[r2SCAN] amorphous oxide of Ga and Zn in the atomic ratio 1:5, Ga atom (bonded to 4 O; 3.74 Å from the defect) at an O vacancy (charge +2; the missing O was bonded to 1 Ga and 3 Zn; nearest metals Zn at 2.1 Å, Zn at 2.2 Å, Zn at 2.3 Å, Ga at 2.4 Å and Zn at 3.5 Å) (remark: such values missed their lab check; a learned potential made the glass; includes a lasting rearrangement of the glass): ⁷¹Ga C_Q = 20.2 MHz, asymmetry parameter of the nuclear quadrupole interaction = 0.32